First-principles data

rhombohedral Sb2Te3 in R-3m, Na on Sb's site | r2SCAN+rVV10 | minimum Na–Te interatomic distance in charge state -2 3.07 Å | Δr(Na) from the lattice site, q = -2 0.01 Å